{"compound": "Sr2NBr", "space_group": "R-3m", "method": "DFT (r2SCAN)", "electron density-of-states effective mass [m₀]": 1.3, "electron effective density of states (Nc) at 300 K [cm^-3]": 3.7e+19, "energy separation to the next conduction band [eV]": 1.67, "effective mass of holes [m₀]": 13, "density-of-states mass m_d* for holes [m₀]": 28, "effective density of states in the valence band at 300 K [cm^-3]": 3.8e+21}
{"compound": "rubidium silver mercury chloride Rb2Ag2HgCl6", "space_group": "No. 166", "method": "r2SCAN+rVV10", "electron density-of-states effective mass [m₀]": 0.26, "electron effective density of states (Nc) at 300 K [cm^-3]": 3.2e+18, "energy separation to the next conduction band [eV]": 2.44, "effective mass of holes [m₀]": 1.8, "density-of-states mass m_d* for holes [m₀]": 6.1, "effective density of states in the valence band at 300 K [cm^-3]": 3.8e+20}
{"compound": "CrV3(PO4)6", "space_group": "R3", "method": "r2SCAN+U", "electron density-of-states effective mass [m₀]": 8.9, "electron effective density of states (Nc) at 300 K [cm^-3]": 6.6e+20, "separation between the lowest conduction band and the next one of the same spin [eV]": 0.00, "energy separation to the opposite-spin conduction band minimum [eV]": 0.08, "density-of-states mass m_d* for holes [m₀]": 16, "effective density of states in the valence band at 300 K [cm^-3]": 1.6e+21}
{"compound": "potassium gold hydride K2AuH5", "space_group": "No. 107", "method": "DFT (r2SCAN)", "electron density-of-states effective mass [m₀]": 1.2, "electron effective density of states (Nc) at 300 K [cm^-3]": 3.3e+19, "energy separation to the next conduction band [eV]": 2.87, "effective mass of holes [m₀]": 2.5, "density-of-states mass m_d* for holes [m₀]": 7.7, "effective density of states in the valence band at 300 K [cm^-3]": 5.3e+20}
{"compound": "manganese iron chromium oxide MnFeCrO4", "space_group": "No. 91", "method": "r2SCAN+U", "electron density-of-states effective mass [m₀]": 13, "electron effective density of states (Nc) at 300 K [cm^-3]": 1.1e+21, "separation between the lowest conduction band and the next one of the same spin [eV]": 0.00, "energy separation to the opposite-spin conduction band minimum [eV]": 1.69, "effective mass of holes [m₀]": 5.5, "density-of-states mass m_d* for holes [m₀]": 6.4}
{"compound": "GeLiMnO4", "space_group": "No. 74", "method": "r2SCAN+U", "electron density-of-states effective mass [m₀]": 3.5, "electron effective density of states (Nc) at 300 K [cm^-3]": 1.7e+20, "separation between the lowest conduction band and the next one of the same spin [eV]": 1.66, "effective mass of holes [m₀]": 2.1, "density-of-states mass m_d* for holes [m₀]": 3.6, "effective density of states in the valence band at 300 K [cm^-3]": 1.7e+20}
{"compound": "cesium sodium neptunium telluride Cs2Na2NpTe4", "space_group": "No. 12", "method": "r2SCAN+rVV10", "electron density-of-states effective mass [m₀]": 8.0, "electron effective density of states (Nc) at 300 K [cm^-3]": 5.6e+20, "separation between the lowest conduction band and the next one of the same spin [eV]": 0.00, "effective mass of holes [m₀]": 3.4, "density-of-states mass m_d* for holes [m₀]": 5.5, "effective density of states in the valence band at 300 K [cm^-3]": 3.3e+20}
{"compound": "Na4DyPu3S8", "space_group": "R-3m", "method": "DFT (r2SCAN)", "electron density-of-states effective mass [m₀]": 17, "electron effective density of states (Nc) at 300 K [cm^-3]": 1.7e+21, "separation between the lowest conduction band and the next one of the same spin [eV]": 0.00, "energy separation to the opposite-spin conduction band minimum [eV]": 0.84, "effective mass of holes [m₀]": 48, "density-of-states mass m_d* for holes [m₀]": 16}
{"compound": "TlHgO(PO4)", "space_group": "C2/c", "method": "DFT (r2SCAN)", "electron density-of-states effective mass [m₀]": 0.36, "electron effective density of states (Nc) at 300 K [cm^-3]": 5.5e+18, "energy separation to the next conduction band [eV]": 2.73, "effective mass of holes [m₀]": 1.5, "density-of-states mass m_d* for holes [m₀]": 1.5, "effective density of states in the valence band at 300 K [cm^-3]": 4.6e+19}
{"compound": "BaCN2", "space_group": "No. 62", "method": "DFT (r2SCAN)", "electron density-of-states effective mass [m₀]": 0.72, "electron effective density of states (Nc) at 300 K [cm^-3]": 1.5e+19, "energy separation to the next conduction band [eV]": 0.24, "effective mass of holes [m₀]": 1.6, "density-of-states mass m_d* for holes [m₀]": 4.4, "effective density of states in the valence band at 300 K [cm^-3]": 2.3e+20}
{"compound": "FeSb4", "space_group": "C2221", "method": "DFT (r2SCAN)", "electron density-of-states effective mass [m₀]": 3.0, "electron effective density of states (Nc) at 300 K [cm^-3]": 1.3e+20, "energy separation to the next conduction band [eV]": 0.00, "effective mass of holes [m₀]": 2.1, "density-of-states mass m_d* for holes [m₀]": 4.9, "effective density of states in the valence band at 300 K [cm^-3]": 2.8e+20}
{"compound": "ZnIn2Te3S", "space_group": "P1", "method": "r2SCAN+rVV10", "electron density-of-states effective mass [m₀]": 0.29, "electron effective density of states (Nc) at 300 K [cm^-3]": 3.9e+18, "energy separation to the next conduction band [eV]": 0.67, "effective mass of holes [m₀]": 0.53, "density-of-states mass m_d* for holes [m₀]": 1.2, "effective density of states in the valence band at 300 K [cm^-3]": 3.5e+19}
{"compound": "cubic MoO6Sr2Zn", "method": "DFT (r2SCAN)", "electron density-of-states effective mass [m₀]": 4.3, "electron effective density of states (Nc) at 300 K [cm^-3]": 2.2e+20, "energy separation to the next conduction band [eV]": 0.49, "effective mass of holes [m₀]": 0.83, "density-of-states mass m_d* for holes [m₀]": 9.0, "effective density of states in the valence band at 300 K [cm^-3]": 6.7e+20}
{"compound": "Tl2(SH)Cl", "space_group": "P21/m", "method": "r2SCAN+rVV10", "electron density-of-states effective mass [m₀]": 0.80, "electron effective density of states (Nc) at 300 K [cm^-3]": 1.8e+19, "energy separation to the next conduction band [eV]": 0.20, "effective mass of holes [m₀]": 0.53, "density-of-states mass m_d* for holes [m₀]": 1.0, "effective density of states in the valence band at 300 K [cm^-3]": 2.7e+19}
{"compound": "AmSiF7", "space_group": "P21", "method": "DFT (r2SCAN)", "electron density-of-states effective mass [m₀]": 20, "electron effective density of states (Nc) at 300 K [cm^-3]": 2.2e+21, "separation between the lowest conduction band and the next one of the same spin [eV]": 0.00, "energy separation to the opposite-spin conduction band minimum [eV]": 2.61, "density-of-states mass m_d* for holes [m₀]": 26, "effective density of states in the valence band at 300 K [cm^-3]": 3.2e+21}
{"compound": "sodium titanium chloride Na2Ti3Cl8", "space_group": "No. 12", "method": "r2SCAN+U", "electron density-of-states effective mass [m₀]": 2.6, "electron effective density of states (Nc) at 300 K [cm^-3]": 1e+20, "separation between the lowest conduction band and the next one of the same spin [eV]": 0.07, "energy separation to the opposite-spin conduction band minimum [eV]": 0.07, "effective mass of holes [m₀]": 13, "density-of-states mass m_d* for holes [m₀]": 7.7}
{"compound": "Rb2NpI4Cl2", "space_group": "C2/m", "method": "r2SCAN+rVV10", "electron density-of-states effective mass [m₀]": 11, "electron effective density of states (Nc) at 300 K [cm^-3]": 8.9e+20, "separation between the lowest conduction band and the next one of the same spin [eV]": 0.00, "effective mass of holes [m₀]": 1.6, "density-of-states mass m_d* for holes [m₀]": 1.6, "effective density of states in the valence band at 300 K [cm^-3]": 5.1e+19}
{"compound": "C9H10N4O3", "space_group": "No. 2", "method": "r2SCAN+rVV10", "electron density-of-states effective mass [m₀]": 5.0, "electron effective density of states (Nc) at 300 K [cm^-3]": 2.8e+20, "energy separation to the next conduction band [eV]": 0.17, "effective mass of holes [m₀]": 10, "density-of-states mass m_d* for holes [m₀]": 11, "effective density of states in the valence band at 300 K [cm^-3]": 8.7e+20}
{"compound": "cesium sodium aluminum antimonide Cs2NaAlSb2", "space_group": "No. 72", "method": "r2SCAN+rVV10", "electron density-of-states effective mass [m₀]": 0.85, "electron effective density of states (Nc) at 300 K [cm^-3]": 2e+19, "energy separation to the next conduction band [eV]": 0.26, "effective mass of holes [m₀]": 1.6, "density-of-states mass m_d* for holes [m₀]": 3.2, "effective density of states in the valence band at 300 K [cm^-3]": 1.4e+20}
{"compound": "GaKO8Se2", "space_group": "No. 12", "method": "DFT (r2SCAN)", "electron density-of-states effective mass [m₀]": 0.59, "electron effective density of states (Nc) at 300 K [cm^-3]": 1.1e+19, "energy separation to the next conduction band [eV]": 1.44, "effective mass of holes [m₀]": 3.0, "density-of-states mass m_d* for holes [m₀]": 3.9, "effective density of states in the valence band at 300 K [cm^-3]": 1.9e+20}
{"compound": "Li8Nb2O9", "space_group": "P-1", "method": "DFT (r2SCAN)", "electron density-of-states effective mass [m₀]": 3.1, "electron effective density of states (Nc) at 300 K [cm^-3]": 1.4e+20, "energy separation to the next conduction band [eV]": 0.02, "effective mass of holes [m₀]": 8.1, "density-of-states mass m_d* for holes [m₀]": 11, "effective density of states in the valence band at 300 K [cm^-3]": 8.6e+20}
{"compound": "cesium vanadium bromide Cs2VBr5", "space_group": "No. 107", "method": "r2SCAN+U+rVV10", "electron density-of-states effective mass [m₀]": 9.4, "electron effective density of states (Nc) at 300 K [cm^-3]": 7.3e+20, "separation between the lowest conduction band and the next one of the same spin [eV]": 0.42, "energy separation to the opposite-spin conduction band minimum [eV]": 1.22, "effective mass of holes [m₀]": 8.2, "density-of-states mass m_d* for holes [m₀]": 5.7}
{"compound": "half-Heusler IrSbZr", "method": "DFT (r2SCAN)", "electron density-of-states effective mass [m₀]": 0.95, "electron effective density of states (Nc) at 300 K [cm^-3]": 2.3e+19, "energy separation to the next conduction band [eV]": 0.11, "effective mass of holes [m₀]": 0.59, "density-of-states mass m_d* for holes [m₀]": 2.2, "effective density of states in the valence band at 300 K [cm^-3]": 8e+19}
{"compound": "rubidium lanthanum telluride RbLaTe4", "space_group": "No. 125", "method": "r2SCAN+rVV10", "electron density-of-states effective mass [m₀]": 2.5, "electron effective density of states (Nc) at 300 K [cm^-3]": 1e+20, "energy separation to the next conduction band [eV]": 0.12, "effective mass of holes [m₀]": 0.50, "density-of-states mass m_d* for holes [m₀]": 1.0, "effective density of states in the valence band at 300 K [cm^-3]": 2.6e+19}